Computed values

Q: What does RPBE + harmonic transition-state theory on rescaled r²SCAN geometries and vibrations give for S<sub>i</sub> diffusion in Mo1 N1 (Pnma, no. 62) (at rest S takes a site of N and pushes that atom out, in the fastest direction, along [010]) (remark: not checked against measurements; the small cell strains the interstitial, raising its energy; the barrier along one axis is at rougher settings; a lower path may have been missed; most of the impurity would be trapped at vacancies, so a measured diffusivity would be lower)?
A: The common logarithm of the diffusion constant in m² s⁻¹ at 100 °C is -66.1, the common logarithm of the diffusion constant in m² s⁻¹ at 400 °C is -39.7, the common logarithm of the diffusion constant in m² s⁻¹ at 800 °C is -27.5, the diffusion activation energy Q (from the slope of the Arrhenius plot at 400 °C) is 4.39 eV and the log₁₀ of the diffusivity prefactor in m²/s at 400 °C is -6.9.

Q: What does RPBE + harmonic transition-state theory on rescaled r²SCAN geometries and vibrations give for H<sub>i</sub> diffusion in N5 Ta4 (I4/m, no. 87) (no tunneling, in the slowest direction, nearly isotropic) (remark: not checked against measurements)?
A: The common logarithm of the diffusion constant in m² s⁻¹ at 100 °C is -30.5, the common logarithm of the diffusion constant in m² s⁻¹ at 400 °C is -19.4, the common logarithm of the diffusion constant in m² s⁻¹ at 800 °C is -14.3, the diffusion activation energy Q (from the slope of the Arrhenius plot at 400 °C) is 1.84 eV and the log₁₀ of the diffusivity prefactor in m²/s at 400 °C is -5.6.

Q: What does RPBE + harmonic transition-state theory on rescaled r²SCAN geometries and vibrations give for B<sub>i</sub> diffusion in Si2 Ta1 (P6<sub>2</sub>22, no. 180) (in the slowest direction, along [001]) (remark: not checked against measurements; most of the impurity would be trapped at vacancies, so a measured diffusivity would be lower)?
A: The common logarithm of the diffusion constant in m² s⁻¹ at 100 °C is -31.9, the common logarithm of the diffusion constant in m² s⁻¹ at 400 °C is -20.3, the common logarithm of the diffusion constant in m² s⁻¹ at 800 °C is -14.9, the diffusion activation energy Q (from the slope of the Arrhenius plot at 400 °C) is 1.93 eV and the log₁₀ of the diffusivity prefactor in m²/s at 400 °C is -5.8.

Q: What does RPBE + harmonic transition-state theory on rescaled r²SCAN geometries and vibrations give for Cl migration by the interstitial mechanism in Mo3Si (Pm-3n) (remark: not checked against measurements; one hop wasn't confirmed by a DFT saddle, so a barrier may be higher; most of the impurity would be trapped at vacancies, so a measured diffusivity would be lower)?
A: The common logarithm of the diffusion constant in m² s⁻¹ at 100 °C is -9.4, the common logarithm of the diffusion constant in m² s⁻¹ at 400 °C is -8.4, the common logarithm of the diffusion constant in m² s⁻¹ at 800 °C is -8.0, the diffusion activation energy Q (from the slope of the Arrhenius plot at 400 °C) is 0.15 eV and the log₁₀ of the diffusivity prefactor in m²/s at 400 °C is -7.3.

Task: estimate the PBEsol + harmonic transition-state theory on rescaled r²SCAN geometries and vibrations result for an extra H atom in amorphous Ta50C25N25 (mean over cells, no tunneling) (remark: not checked against measurements; the chain of hops may not join up in DFT; a cell of the glass isn't fully settled; the settled glass's own saddles weren't calculated, which makes the barrier unsure; for H in metallic glasses such barriers are mostly above the measured ones; a learned potential made the glass; may be off by several orders of magnitude).
Answer: log10 diff. coeff. (m²/s) at 25 °C -31.5, log10 diff. coeff. (m²/s) at 100 °C -26.4 and log10 diff. coeff. (m²/s) at 400 °C -17.4

Q: What does r²SCAN + harmonic transition-state theory give for P migration by the interstitial mechanism in IrSi (Pnma) (at rest P takes a site of Si and pushes that atom out, in the slowest direction, along [001]) (remark: not checked against measurements; the lowest interstitial has a host atom off its site, which may take a high barrier to reach; in the undisturbed crystal it would dissolve less, bind to vacancies more strongly and perhaps move faster; one saddle of the network is mostly a move of host atoms, with an assumed prefactor; one hop wasn't confirmed by a DFT saddle, so a barrier may be higher; most of the impurity would be trapped at vacancies, so a measured diffusivity would be lower)?
A: The common logarithm of the diffusion constant in m² s⁻¹ at 100 °C is -29.7, the common logarithm of the diffusion constant in m² s⁻¹ at 400 °C is -19.4, the common logarithm of the diffusion constant in m² s⁻¹ at 800 °C is -14.7, the diffusion activation energy Q (from the slope of the Arrhenius plot at 400 °C) is 1.70 eV and the log₁₀ of the diffusivity prefactor in m²/s at 400 °C is -6.7.

Task: estimate the r²SCAN + harmonic transition-state theory result for Ar<sub>i</sub> diffusion in Al2 Au1 (Fm-3m, no. 225) (on the way Ar takes a site of Al and pushes that atom out) (remark: not checked against measurements; one saddle of the network is mostly a move of host atoms, with an assumed prefactor; most of the impurity would be trapped at vacancies, so a measured diffusivity would be lower).
Answer: common logarithm of the diffusion constant in m² s⁻¹ at 100 °C -10.7, common logarithm of the diffusion constant in m² s⁻¹ at 400 °C -8.5, common logarithm of the diffusion constant in m² s⁻¹ at 800 °C -7.5, diffusion activation energy Q (from the slope of the Arrhenius plot at 400 °C) 0.35 eV and log₁₀ of the diffusivity prefactor in m²/s at 400 °C -5.9

Task: estimate the r²SCAN + harmonic transition-state theory result for O<sub>i</sub> diffusion in B2 Hf1 (P6/mmm, no. 191) (in the slowest direction, within the (001) plane) (remark: not checked against measurements; most of the impurity would be trapped at vacancies, so a measured diffusivity would be lower).
Answer: common logarithm of the diffusion constant in m² s⁻¹ at 100 °C -20.7, common logarithm of the diffusion constant in m² s⁻¹ at 400 °C -14.5, common logarithm of the diffusion constant in m² s⁻¹ at 800 °C -11.6, diffusion activation energy Q (from the slope of the Arrhenius plot at 400 °C) 1.04 eV and log₁₀ of the diffusivity prefactor in m²/s at 400 °C -6.7

Task: estimate the PBEsol + harmonic transition-state theory on rescaled r²SCAN geometries and vibrations result for an additional Ar atom in a-TiSi (mean over cells, no tunneling) (remark: not checked against measurements; a site's energy may be too low, if the glass itself settled; a most stable site has a host atom moved to another place, and a lower one may have been missed; the chain of hops may not join up in DFT; for H in metallic glasses such barriers are mostly above the measured ones; a learned potential made the glass; may be off by several orders of magnitude).
Answer: log10 diff. coeff. (m²/s) at 25 °C -52.2, log10 diff. coeff. (m²/s) at 100 °C -43.1 and log10 diff. coeff. (m²/s) at 400 °C -27.2

Task: estimate the r²SCAN + harmonic transition-state theory result for C<sub>i</sub> diffusion in Ni1 Si1 (Pnma, no. 62) (in the slowest direction, along [010]) (remark: not checked against measurements; one hop wasn't confirmed by a DFT saddle, so a barrier may be higher; reaching this path from the most stable site may cost more).
Answer: common logarithm of the diffusion constant in m² s⁻¹ at 100 °C -21.5, common logarithm of the diffusion constant in m² s⁻¹ at 400 °C -14.7, common logarithm of the diffusion constant in m² s⁻¹ at 800 °C -11.5, diffusion activation energy Q (from the slope of the Arrhenius plot at 400 °C) 1.14 eV and log₁₀ of the diffusivity prefactor in m²/s at 400 °C -6.1

Task: estimate the RPBE + harmonic transition-state theory on rescaled r²SCAN geometries and vibrations result for He<sub>i</sub> diffusion in Ta (P4<sub>2</sub>/mnm, no. 136) (in the slowest direction, nearly isotropic) (remark: not checked against measurements).
Answer: common logarithm of the diffusion constant in m² s⁻¹ at 100 °C -12.9, common logarithm of the diffusion constant in m² s⁻¹ at 400 °C -9.9, common logarithm of the diffusion constant in m² s⁻¹ at 800 °C -8.7, diffusion activation energy Q (from the slope of the Arrhenius plot at 400 °C) 0.45 eV and log₁₀ of the diffusivity prefactor in m²/s at 400 °C -6.5

Task: estimate the PBEsol + harmonic transition-state theory on rescaled r²SCAN geometries and vibrations result for P<sub>i</sub> diffusion in Al1 Rh1 (Pm-3m, no. 221) (remark: not checked against measurements; the small cell strains the interstitial, raising its energy; the small cell strains the saddle, raising its energy; most of the impurity would be trapped at vacancies, so a measured diffusivity would be lower).
Answer: common logarithm of the diffusion constant in m² s⁻¹ at 100 °C -14.8, common logarithm of the diffusion constant in m² s⁻¹ at 400 °C -11.3, common logarithm of the diffusion constant in m² s⁻¹ at 800 °C -9.6, diffusion activation energy Q (from the slope of the Arrhenius plot at 400 °C) 0.59 eV and log₁₀ of the diffusivity prefactor in m²/s at 400 °C -6.9

Q: What does PBEsol + harmonic transition-state theory on rescaled r²SCAN geometries and vibrations give for N migration by the interstitial mechanism in WSi2 (I4/mmm) (in the fastest direction, within the (001) plane) (remark: not checked against measurements)?
A: The common logarithm of the diffusion constant in m² s⁻¹ at 100 °C is -19.1, the common logarithm of the diffusion constant in m² s⁻¹ at 400 °C is -13.6, the common logarithm of the diffusion constant in m² s⁻¹ at 800 °C is -11.1, the diffusion activation energy Q (from the slope of the Arrhenius plot at 400 °C) is 0.90 eV and the log₁₀ of the diffusivity prefactor in m²/s at 400 °C is -6.9.

Q: What does r²SCAN + harmonic transition-state theory give for Cl<sub>i</sub> diffusion in Al1 N1 Ti2 (P6<sub>3</sub>/mmc, no. 194) (in the fastest direction, within the (001) plane) (remark: not checked against measurements; one saddle of the network is mostly a move of host atoms, with an assumed prefactor; most of the impurity would be trapped at vacancies, so a measured diffusivity would be lower)?
A: The common logarithm of the diffusion constant in m² s⁻¹ at 100 °C is -26.3, the common logarithm of the diffusion constant in m² s⁻¹ at 400 °C is -17.3, the common logarithm of the diffusion constant in m² s⁻¹ at 800 °C is -13.1, the diffusion activation energy Q (from the slope of the Arrhenius plot at 400 °C) is 1.49 eV and the log₁₀ of the diffusivity prefactor in m²/s at 400 °C is -6.2.

Task: estimate the PBEsol + harmonic transition-state theory on rescaled r²SCAN geometries and vibrations result for N<sub>i</sub> diffusion in Si2 V1 (P6<sub>2</sub>22, no. 180) (in the fastest direction, within the (001) plane) (remark: not checked against measurements).
Answer: common logarithm of the diffusion constant in m² s⁻¹ at 100 °C -13.9, common logarithm of the diffusion constant in m² s⁻¹ at 400 °C -10.7, common logarithm of the diffusion constant in m² s⁻¹ at 800 °C -9.2, diffusion activation energy Q (from the slope of the Arrhenius plot at 400 °C) 0.54 eV and log₁₀ of the diffusivity prefactor in m²/s at 400 °C -6.7

Q: What does PBEsol + harmonic transition-state theory on rescaled r²SCAN geometries and vibrations give for an additional F atom in a-Ti<sub>47</sub>N<sub>33</sub>O<sub>20</sub> (mean over cells, no tunneling) (remark: not checked against measurements; a site's energy may be too low, if the glass itself settled; a most stable site has a host atom moved to another place, and a lower one may have been missed; the glass itself settled at a site, which makes this unsure; the glass itself settled at a saddle, which makes this unsure; a cell of the glass isn't fully settled; the settled glass's own saddles weren't calculated, which makes the barrier unsure; for H in metallic glasses such barriers are mostly above the measured ones; a learned potential made the glass; may be off by several orders of magnitude)?
A: The log10 diff. coeff. (m²/s) at 25 °C is -53.7, the log10 diff. coeff. (m²/s) at 100 °C is -44.3 and the log10 diff. coeff. (m²/s) at 400 °C is -27.7.

Q: What does RPBE + harmonic transition-state theory on rescaled r²SCAN geometries and vibrations give for O<sub>i</sub> diffusion in C1 W1 (P-6m2, no. 187) (in the fastest direction, nearly isotropic) (remark: not checked against measurements; a lower path may have been missed; most of the impurity would be trapped at vacancies, so a measured diffusivity would be lower)?
A: The common logarithm of the diffusion constant in m² s⁻¹ at 100 °C is -42.4, the common logarithm of the diffusion constant in m² s⁻¹ at 400 °C is -25.9, the common logarithm of the diffusion constant in m² s⁻¹ at 800 °C is -18.3, the diffusion activation energy Q (from the slope of the Arrhenius plot at 400 °C) is 2.75 eV and the log₁₀ of the diffusivity prefactor in m²/s at 400 °C is -5.3.

Q: What does PBEsol + harmonic transition-state theory on rescaled r²SCAN geometries and vibrations give for C<sub>i</sub> diffusion in Co1 Ti1 (Pm-3m, no. 221) (remark: not checked against measurements; run without spin, though r2SCAN and PBEsol would make the crystal ferromagnetic; the whole cell distorts at a saddle, so it may depend much on the cell's size; reaching this path from the most stable site may cost more)?
A: The common logarithm of the diffusion constant in m² s⁻¹ at 100 °C is -28.3, the common logarithm of the diffusion constant in m² s⁻¹ at 400 °C is -18.1, the common logarithm of the diffusion constant in m² s⁻¹ at 800 °C is -13.3, the diffusion activation energy Q (from the slope of the Arrhenius plot at 400 °C) is 1.70 eV and the log₁₀ of the diffusivity prefactor in m²/s at 400 °C is -5.3.

Q: What does RPBE + harmonic transition-state theory on rescaled r²SCAN geometries and vibrations give for Ar migration by the interstitial mechanism in TaC (Fm-3m) (at rest Ar takes a site of C and pushes that atom out) (remark: not checked against measurements; the small cell strains the interstitial, raising its energy; the small cell strains the saddle, raising its energy; a lower path may have been missed; most of the impurity would be trapped at vacancies, so a measured diffusivity would be lower)?
A: The common logarithm of the diffusion constant in m² s⁻¹ at 100 °C is -52.7, the common logarithm of the diffusion constant in m² s⁻¹ at 400 °C is -32.7, the common logarithm of the diffusion constant in m² s⁻¹ at 800 °C is -23.5, the diffusion activation energy Q (from the slope of the Arrhenius plot at 400 °C) is 3.32 eV and the log₁₀ of the diffusivity prefactor in m²/s at 400 °C is -7.9.

Task: estimate the PBEsol + harmonic transition-state theory on rescaled r²SCAN geometries and vibrations result for Ar migration by the interstitial mechanism in ZrN (Fm-3m) (at rest Ar takes a site of N and pushes that atom out) (remark: not checked against measurements; the small cell strains the interstitial, raising its energy; the small cell strains the saddle, raising its energy; one saddle of the network is mostly a move of host atoms, with an assumed prefactor; most of the impurity would be trapped at vacancies, so a measured diffusivity would be lower).
Answer: common logarithm of the diffusion constant in m² s⁻¹ at 100 °C -25.3, common logarithm of the diffusion constant in m² s⁻¹ at 400 °C -17.2, common logarithm of the diffusion constant in m² s⁻¹ at 800 °C -13.4, diffusion activation energy Q (from the slope of the Arrhenius plot at 400 °C) 1.35 eV and log₁₀ of the diffusivity prefactor in m²/s at 400 °C -7.1

Q: What does r²SCAN+rVV10 + harmonic transition-state theory on rescaled r²SCAN geometries and vibrations give for Br<sub>i</sub> diffusion in Si1 Ti1 (Pnma, no. 62) (at rest Br takes a site of Si and pushes that atom out, in the slowest direction, along [001]) (remark: not checked against measurements; the lowest interstitial has a host atom off its site, which may take a high barrier to reach; in the undisturbed crystal it would dissolve less, bind to vacancies more strongly and perhaps move faster; the small cell strains the interstitial, raising its energy; the small cell strains the saddle, raising its energy; one saddle of the network is mostly a move of host atoms, with an assumed prefactor; most of the impurity would be trapped at vacancies, so a measured diffusivity would be lower; reaching this path from the most stable site may cost more)?
A: The common logarithm of the diffusion constant in m² s⁻¹ at 100 °C is -31.1, the common logarithm of the diffusion constant in m² s⁻¹ at 400 °C is -20.4, the common logarithm of the diffusion constant in m² s⁻¹ at 800 °C is -15.5, the diffusion activation energy Q (from the slope of the Arrhenius plot at 400 °C) is 1.77 eV and the log₁₀ of the diffusivity prefactor in m²/s at 400 °C is -7.1.

Q: What does PBEsol + harmonic transition-state theory on rescaled RPBE geometries and vibrations give for B<sub>i</sub> diffusion in Fe (Im-3m, no. 229) (ferromagnetic) (remark: the same calculation in RPBE missed its lab check on diffusivities; most of the impurity would be trapped at vacancies, so a measured diffusivity would be lower)?
A: The common logarithm of the diffusion constant in m² s⁻¹ at 100 °C is -14.9, the common logarithm of the diffusion constant in m² s⁻¹ at 400 °C is -11.3, the common logarithm of the diffusion constant in m² s⁻¹ at 800 °C is -9.6, the diffusion activation energy Q (from the slope of the Arrhenius plot at 400 °C) is 0.61 eV and the log₁₀ of the diffusivity prefactor in m²/s at 400 °C is -6.7.

Task: estimate the RPBE + harmonic transition-state theory on rescaled r²SCAN geometries and vibrations result for an additional O atom in a-NbN (mean over cells, no tunneling) (remark: not checked against measurements; a most stable site has a host atom moved to another place, and a lower one may have been missed; a cell of the glass isn't fully settled; the settled glass's own saddles weren't calculated, which makes the barrier unsure; for H in metallic glasses such barriers are mostly above the measured ones; a learned potential made the glass; may be off by several orders of magnitude).
Answer: log10 diff. coeff. (m²/s) at 25 °C -49.6, log10 diff. coeff. (m²/s) at 100 °C -41.0 and log10 diff. coeff. (m²/s) at 400 °C -25.8

Q: What does r²SCAN+rVV10 + harmonic transition-state theory on rescaled r²SCAN geometries and vibrations give for C<sub>i</sub> diffusion in Mo1 P1 (P-6m2, no. 187) (in the slowest direction, along [001]) (remark: not checked against measurements; most of the impurity would be trapped at vacancies, so a measured diffusivity would be lower)?
A: The common logarithm of the diffusion constant in m² s⁻¹ at 100 °C is -30.7, the common logarithm of the diffusion constant in m² s⁻¹ at 400 °C is -19.6, the common logarithm of the diffusion constant in m² s⁻¹ at 800 °C is -14.4, the diffusion activation energy Q (from the slope of the Arrhenius plot at 400 °C) is 1.84 eV and the log₁₀ of the diffusivity prefactor in m²/s at 400 °C is -5.8.

Q: What does PBEsol + harmonic transition-state theory on rescaled r²SCAN geometries and vibrations give for Br<sub>i</sub> diffusion in Al1 N2 Ti1 (I4<sub>1</sub>/amd, no. 141) (at rest Br takes a site of N and pushes that atom out, in the fastest direction, within the (001) plane) (remark: not checked against measurements; the small cell strains the interstitial, raising its energy; the small cell strains the saddle, raising its energy; one saddle of the network is mostly a move of host atoms, with an assumed prefactor; a lower path may have been missed; most of the impurity would be trapped at vacancies, so a measured diffusivity would be lower)?
A: The common logarithm of the diffusion constant in m² s⁻¹ at 100 °C is -62.5, the common logarithm of the diffusion constant in m² s⁻¹ at 400 °C is -38.0, the common logarithm of the diffusion constant in m² s⁻¹ at 800 °C is -26.7, the diffusion activation energy Q (from the slope of the Arrhenius plot at 400 °C) is 4.06 eV and the log₁₀ of the diffusivity prefactor in m²/s at 400 °C is -7.6.

Task: estimate the r²SCAN + harmonic transition-state theory result for an extra F atom in amorphous Cu50Ta50 (mean over cells, no tunneling) (remark: not checked against measurements; for H in metallic glasses such barriers are mostly above the measured ones; a learned potential made the glass; may be off by several orders of magnitude).
Answer: log10 diff. coeff. (m²/s) at 25 °C -32.3, log10 diff. coeff. (m²/s) at 100 °C -27.1 and log10 diff. coeff. (m²/s) at 400 °C -18.0

Task: estimate the PBEsol + harmonic transition-state theory on rescaled r²SCAN geometries and vibrations result for B<sub>i</sub> diffusion in Al1 C1 V2 (P6<sub>3</sub>/mmc, no. 194) (in the fastest direction, within the (001) plane) (remark: not checked against measurements; most of the impurity would be trapped at vacancies, so a measured diffusivity would be lower).
Answer: common logarithm of the diffusion constant in m² s⁻¹ at 100 °C -17.4, common logarithm of the diffusion constant in m² s⁻¹ at 400 °C -12.7, common logarithm of the diffusion constant in m² s⁻¹ at 800 °C -10.5, diffusion activation energy Q (from the slope of the Arrhenius plot at 400 °C) 0.79 eV and log₁₀ of the diffusivity prefactor in m²/s at 400 °C -6.8

Task: estimate the r²SCAN+rVV10 + harmonic transition-state theory on rescaled r²SCAN geometries and vibrations result for S migration by the interstitial mechanism in Ni2Al3 (P-3m1) (at rest S takes a site of Ni and pushes that atom out, in the fastest direction, within the (001) plane) (remark: not checked against measurements; the lowest interstitial has a host atom off its site, which may take a high barrier to reach; in the undisturbed crystal it would dissolve less, bind to vacancies more strongly and perhaps move faster; one saddle of the network is mostly a move of host atoms, with an assumed prefactor; reaching this path from the most stable site may cost more).
Answer: common logarithm of the diffusion constant in m² s⁻¹ at 100 °C -17.0, common logarithm of the diffusion constant in m² s⁻¹ at 400 °C -12.4, common logarithm of the diffusion constant in m² s⁻¹ at 800 °C -10.4, diffusion activation energy Q (from the slope of the Arrhenius plot at 400 °C) 0.75 eV and log₁₀ of the diffusivity prefactor in m²/s at 400 °C -6.8

Q: What does RPBE + harmonic transition-state theory on rescaled r²SCAN geometries and vibrations give for an additional Cl atom in a-Ti<sub>37</sub>Al<sub>27</sub>C<sub>36</sub> (mean over cells, no tunneling) (remark: not checked against measurements; a site's energy may be too low, if the glass itself settled; a most stable site has a host atom moved to another place, and a lower one may have been missed; mostly host atoms move at a saddle, so the prefactor is poor; the glass itself settled at a site, which makes this unsure; for H in metallic glasses such barriers are mostly above the measured ones; a learned potential made the glass; may be off by several orders of magnitude)?
A: The log10 diff. coeff. (m²/s) at 25 °C is -47.9, the log10 diff. coeff. (m²/s) at 100 °C is -39.6 and the log10 diff. coeff. (m²/s) at 400 °C is -25.1.

Task: estimate the r²SCAN + harmonic transition-state theory on rescaled RPBE geometries and vibrations result for C<sub>i</sub> diffusion in Co (P6<sub>3</sub>/mmc, no. 194) (ferromagnetic, in the slowest direction, along [001]) (remark: the same calculation in RPBE missed its lab check on diffusivities; this functional tends to overestimate metals' moments).
Answer: common logarithm of the diffusion constant in m² s⁻¹ at 100 °C -30.8, common logarithm of the diffusion constant in m² s⁻¹ at 400 °C -19.7, common logarithm of the diffusion constant in m² s⁻¹ at 800 °C -14.6, diffusion activation energy Q (from the slope of the Arrhenius plot at 400 °C) 1.84 eV and log₁₀ of the diffusivity prefactor in m²/s at 400 °C -6.0

Q: What does RPBE + harmonic transition-state theory on rescaled r²SCAN geometries and vibrations give for C<sub>i</sub> diffusion in Pd2 Si1 (P-62m, no. 189) (in the fastest direction, along [001]) (remark: not checked against measurements; one saddle of the network is mostly a move of host atoms, with an assumed prefactor; one hop wasn't confirmed by a DFT saddle, so a barrier may be higher)?
A: The common logarithm of the diffusion constant in m² s⁻¹ at 100 °C is -22.4, the common logarithm of the diffusion constant in m² s⁻¹ at 400 °C is -15.2, the common logarithm of the diffusion constant in m² s⁻¹ at 800 °C is -11.9, the diffusion activation energy Q (from the slope of the Arrhenius plot at 400 °C) is 1.18 eV and the log₁₀ of the diffusivity prefactor in m²/s at 400 °C is -6.4.

Q: What does r²SCAN+rVV10 + harmonic transition-state theory on rescaled r²SCAN geometries and vibrations give for F<sub>i</sub> diffusion in N1 Nb1 (P-6m2, no. 187) (in the slowest direction, within the (001) plane) (remark: not checked against measurements)?
A: The common logarithm of the diffusion constant in m² s⁻¹ at 100 °C is -65.3, the common logarithm of the diffusion constant in m² s⁻¹ at 400 °C is -38.7, the common logarithm of the diffusion constant in m² s⁻¹ at 800 °C is -26.4, the diffusion activation energy Q (from the slope of the Arrhenius plot at 400 °C) is 4.41 eV and the log₁₀ of the diffusivity prefactor in m²/s at 400 °C is -5.7.